Computed values

hexagonal La2O3, vacancy on the oxygen sublattice neighboring a nitrogen-for-oxygen substitution, charge 0, spin 1/2, on the O site with 6 La at a mean 2.73 Å and the O site with 4 La at a mean 2.39 Å, about Cs symmetry, nucleus: La with 6 O at 2.30 to 2.73 Å, with the most spin by HSE06 -> Voronoi atomic spin population ρ 0.133 electrons, s-orbital spin population in the atom's PAW sphere 0.003 electrons, net p-electron spin within the atom's projector augmented-wave sphere 0.010 electrons, integrated d spin density inside the atomic PAW sphere 0.016 electrons, f-electron spin density integrated over the atomic PAW sphere 0.005 electrons
H-covered Ge(110), reaction GeH3SiH3(g) + H* → SiH3* + GeH4(g) (exchange with a surface group; the two bonds swap partners) at a surface Ge atom, 1.36 nm² cell by ωB97M-V//r2SCAN+rVV10 with a CCSD(T) cluster correction (remark: not checked against measurements) -> adsorption energy prior to reaction, negative for binding -0.28 eV, overall reaction energy, from separated reactants to separated products -0.27 eV, product-complex energy relative to the separated reactants (products adsorbed, not yet desorbed) -0.47 eV, E_des (product) 0.20 eV
one H atom on free-standing graphene with a divacancy rebuilt as three pentagons and three heptagons by transition-state theory on rev-vdW-DF2 on r2SCAN+rVV10 geometries (remark: not checked against measurements; bonds of the sheet break open; rough, by a factor of ten or more; no tunnelling) -> log10 of the jump frequency in s⁻¹ from the landing site over the through-membrane barrier at 25 °C -32.2, log10 of the jump frequency in s⁻¹ from the landing site over the through-membrane barrier at 400 °C -6.8
tetragonal MgF2, iron in an interstitial position by r2SCAN (remark: the guest may have taken a host atom's site) -> nearest-neighbour distance d_NN of Fe (neighbour: F), charge -1 2.15 Å
amorphous ZrO2 on amorphous Al2O3, Zr atom (bonded to 6 O at 2.00 to 2.40 Å and 1 Al at 3.20 Å; 2.0 Å from the defect's centre; 0.4 Å into the amorphous ZrO2 from the interface) at an O vacancy (charge +1; spin moment 1 μB; 0.5 Å into the amorphous Al2O3 from the interface) in a stack by HSE06 ΔSCF (remark: atoms' shifts narrowly missed their lab check; one small model of the interface; the mean of any spin-split line) -> defect-induced shift in the Zr 3d binding energy of the same atom -0.39 eV
amorphous InGaZnO4 with 6.9 OH per nm², band of the skeletal bend at C bonded to three C and N (mixed with the skeletal bend at SiH2 bonded to N and O; the 3rd highest in wavenumber of 3 such; one mode per cell) at the reacting site before the step O-H* + O-SiH2(NHtBu)* → (O)2SiH2* + tBuNH2 (earlier: SiH2(NHtBu)2 binds at O-H and loses NHtBu as tBuNH2), 1.2 nm² cell by r2SCAN+rVV10 (remark: such values missed their lab check in r2SCAN+rVV10; one small patch, and a learned potential made the glass) -> harmonic vibrational frequency 338 1/cm, ω_harm (D in place of H) 291 1/cm
P6₃mc phase of AlN with 1.39% of its nitrogen atoms replaced by tellurium (6.7×10²⁰ cm⁻³), periodic array of neutral dopants, at the undoped r2SCAN lattice, site symmetry m, no spin-orbit coupling by r2SCAN (remark: not checked against measurements; the valence band edge is ill-defined) -> computed Te p in-gap level position (majority spin, mean) relative to the valence band maximum 0.53 eV, computed bottom of the majority-spin Te p level in the gap above the valence band edge 0.33 eV, computed upper edge of the majority-spin tellurium p level in the band gap above the valence-band maximum 0.73 eV, electron filling of the majority-spin tellurium p level in the bandgap 100 %, localisation on Te of the majority-spin Te p defect level in the gap 40 %
gaseous Sn(OMe)3, name: trimethoxotin by binary-encounter-Bethe (BEB) theory on G0W0 levels//ωB97X-D3(BJ) (remark: not checked against measurements) -> electron-impact total ionization cross section (TICS) at 10 eV 0.0921 Å², electron-impact total ionization cross section (TICS) at 12 eV 0.808 Å², electron-impact total ionization cross section (TICS) at 15 eV 2.49 Å², electron-impact total ionization cross section (TICS) at 20 eV 6.47 Å², electron-impact total ionization cross section (TICS) at 30 eV 12.3 Å², electron-impact total ionization cross section (TICS) at 50 eV 17.3 Å²
wurtzite Al0.67Sc0.33N(0001) capacitor with short-circuited Mo(110) electrodes, 8 cation planes thick, ordered alloy with zigzag chains of the rarer cation, bcc Mo strained to fit the film, abrupt single-domain model, with 1/3 H added for each outermost cation at its top interface by r2SCAN+rVV10 (remark: not checked against measurements; such voltages were far off in lab checks, mostly with the wrong sign) -> (φ_n^top − φ_n^bottom)/e at zero displacement field -0.01 V
H-covered AlN(000-1), neutral Y atom on Al's site, H on three top atoms in four, 1.00 nm² cell by r2SCAN+rVV10 (remark: its k-points omit Γ, so the gap may be too wide) -> highest occupied level of the slab with Y in the second atomic layer, relative to vacuum -4.06 eV, LUMO level of the slab with Y one layer below the top atomic layer (vacuum level = 0) -0.70 eV
Hf(OH)4(H2O)2 + C4H6O4 = Hf(C4H4O4)(OH)2(H2O)2 + 2 H2O (aqueous), ligand, in any protonation state: succinate by ωB97M-V/SMD//B3LYP-D4 with 12 explicit outer waters plus a DLPNO-CCSD(T) correction found without them (remark: not checked against measurements, and ωB97M-V/SMD's mean absolute error on binding constants is 2.5 log units) -> log K at 25 °C 6.2
thermal MoSi2 ALD on Si-terminated hexagonal MoSi2(10-11) using a MoI4/SiH3CH3 pulse sequence, doses: 10 Pa for 2 s then 100 Pa for 10 s, with 5 s purges by a mean-field microkinetic model on RPBE//rev-vdW-DF2 (worse than guessing on published processes) (remark: this model missed its lab check; growth from the precursor alone may be false; saturation is unsure, as dense layers rebuild the surface; unlimited, CVD-like growth from an endless supply of gas, off the film's composition, with solid C favoured) -> net Mo growth per cycle at 400 °C 300 atoms/nm², net Si growth per cycle at 400 °C 0.013 atoms/nm²
hydroxylated α-Al2O3(0001) (15.3 bridging OH/nm²), surface O atom (bonded to 2 Al, and to Hf of the adsorbate; level with the adsorbate-free surface's top heavy atom; one of 2 alike) beside the adsorbed product of the step O-H* + O-Hf(OH)3* → (O)2Hf(OH)2* + H2O (earlier: HfCl4 binds at O-H and loses Cl as HCl, then H2O replaces the grafted group's Cl with OH, releasing HCl (three times)), coverage 0.73 per nm² by r2SCAN on r2SCAN+rVV10 geometries (remark: the product may have lower forms) -> Bader atomic charge q(O) in the electronic ground state -1.46 e, Q_Bader of O (final state, incl. core-hole charge) -0.85 e, spread of the O 1s initial-state shifts across like atoms (highest minus lowest) 0.34 eV
tetragonal GeO2, silicon-for-germanium substitution neighboring a gallium-for-germanium substitution, charge +1, spin 1, about Cs symmetry, nucleus: O with 2 Ge at 1.86 to 1.87 Å and 1 Ga at 1.93 Å, 2.7 Å from the atom with the most spin, mean of 2 alike by r2SCAN on HSE06 geometries -> ¹⁷O nuclear quadrupole coupling e²Qq/h 6.76 MHz, Voronoi atomic spin population ρ 0.038 electrons
gaseous CuCp(OH), name: (cyclopentadienyl)(hydroxo)copper by CCSD(T)//ωB97X-D3(BJ) (remark: not checked against measurements) -> ionization energy without geometry relaxation 8.49 eV, IE_ad 8.28 eV, vertical electron affinity (VEA) 2.06 eV, adiabatic electron affinity including structural rearrangement of the anion 2.40 eV, vertical detachment energy of the rearranged anion 2.97 eV
Ta diffusion along the Σ7 (21-30)[0001] symmetric tilt grain boundary in hcp Ru by RPBE (remark: the same calculation in r2SCAN missed its lab check) -> energy of Ta in the substitutional position above its ground-state configuration there 0.00 eV, substitutional tantalum–ruthenium vacancy pair energy relative to the most stable tantalum state there 1.23 eV, Ta interstitial(cy) energy relative to the Ta ground-state configuration there 1.07 eV
cubic AlSb [F-43m, no. 216], struck Al lattice atom, bonded to 4 Sb, 144-atom cell at 0 K, kicked about 3° off [110], 38° from pointing at a bonded neighbour, on a line that passes 0.2 Å from the Al atom 4.4 Å ahead, one trajectory after a recoil of 11.9 eV by r2SCAN molecular dynamics -> PE at 3.67 fs, referenced to the perfect lattice 0.46 eV, PE at 4.92 fs, referenced to the perfect lattice 0.82 eV, PE at 7.47 fs, referenced to the perfect lattice 1.85 eV, PE at 11.6 fs, referenced to the perfect lattice 3.83 eV, PE at 16.24 fs, referenced to the perfect lattice 4.63 eV, PE at 24.18 fs, referenced to the perfect lattice 3.17 eV
Cl replacing Cu at the coincidence interface between the Al-terminated (001) face of θ-phase CuAl2 and a graphene bilayer, one solute atom per 1.08 nm², matched at 3:20 surface cells, rotated by 15°, graphene strained by 3.5% and -0.4% by rev-vdW-DF2 (remark: not checked against measurements; an idealized interface, with no sites tried inside the graphene; the solute relaxes over 1 Å off that site) -> segregation energy from its most stable form, off the lattice sites beside an empty Cu site, in bulk CuAl2 (negative if bound) (most stable site) -2.13 eV
Si0.5Ge0.5(100), with OH on each dimer's Si and H on its Ge, on alternate sides of the row, F atom (bonded to Ge of the surface; accepting an H bond from O) of reacted XeF2 (split into Xe (with no bond to the surface), F (on Ge) and F (on Si)), coverage 0.82 per nm² by r2SCAN on r2SCAN+rVV10 geometries (remark: one random arrangement of the alloy; other products may be lower) -> Bader atomic charge q(F) in the electronic ground state -0.77 e, Q_Bader of F (final state, incl. core-hole charge) -0.04 e, increase in the adsorbate's Bader electron population with the core hole (an overestimate of the charge transfer) 0.25
gas-phase insertion TaH3Cp2 + SiH2 → TaH2(SiH3)Cp2 by ωB97X-D3(BJ) -> ΔS‡ (298 K, 1 bar, singlet path, vs. separated reactants) -153.9 J/(mol K), ΔZPVE from the separated reactants to the singlet TS 12.0 kJ/mol
gaseous LaCl2(OSiMe3), name: dichloro(trimethylsiloxo)lanthanum by ωB97M-V//ωB97X-D3(BJ) -> La 6s contribution to the orbital occupied by the extra electron at the optimized anion geometry 45 %, La 5d contribution to the orbital occupied by the extra electron at the optimized anion geometry 36 %, proportion of the additional electron's orbital in the relaxed negative ion not described by the free atoms' occupied shells 16 %, r_rms (added-electron orbital, anion at its optimized geometry) 2.5 Å
fluorite CaF2, potassium in an interstitial position by r2SCAN (remark: a lower state may be missing) -> unpaired electron count at charge +1 0.0, unpaired electron count at charge 0 1
InAl3P4 [P-43m], Zn on In's site, an ordered alloy by r2SCAN -> unpaired electron count at charge 0 1, unpaired electron count at charge -1 0.0, Zn local moment for q = 0 (PAW sphere) 0.04 Bohr magnetons
OH-terminated α-cristobalite SiO2(101) bearing 4.9 single Si–OH groups per square nanometer, C atom (bonded to 2 H, O and C; one of 4 alike) of intact adsorbed Zr(OEt)4, coverage 0.61 per nm² by r2SCAN+rVV10 -> internuclear distance of the carbon-hydrogen bond 1.10 Å, internuclear distance of the carbon-oxygen bond 1.40 Å, C–C bond length 1.52 Å, vertical distance above the highest heavy atom of the adsorbate-free surface 4.1 Å